Computed values

Within an optimally tuned hybrid (PBE-based), RhScO3 (space group Pnma) is found to have a short-range HFX fraction α_SR (tuned) of 13.1 % and a spread of the WF selected for tuning of 1.22 Å².